Calculated properties

r2SCAN meta-GGA gives the (31-2) Sc<sub>3</sub>ZrN<sub>3</sub> surface (C2/m) a surface energy σ of 1.38 J m-2.

DFT-LDA predicts that CoRu3 (P63/mmc) has a magnetic moment per atom of 0.00 μB/atom.